Cr1 Mn1 O4 (space group P21/m) (-0.8% [001] uniaxial strain) was studied in GGA-PBEsol, where its largest O–ligand distance in the first coordination shell equals 1.920 angstrom and its mean ε_trans equals 0.357 %.

Within GGA-PBE, Cs2 Na2 O5 Sb2 (space group Cm) (biaxial ε_∥ = +2%, (010) plane) is found to have a largest O–ligand distance in the first coordination shell of 2.113 angstrom and a strain perpendicular to the (010) plane of -0.545 %.

cotunnite HfO2 (space group Pnma) (biaxial ε_∥ = -0.75%, (100) plane) was studied in r2SCAN meta-GGA, where its largest O–ligand distance in the first coordination shell equals 2.276 angstrom and its strain perpendicular to the (100) plane equals 0.572 %.

CuIn2Al3O8 (space group Cm) (-1% biaxial strain in the (001) plane) was studied in DFT-LDA, where its largest O–ligand distance in the first coordination shell equals 2.097 angstrom and its strain perpendicular to the (001) plane equals 1.114 %.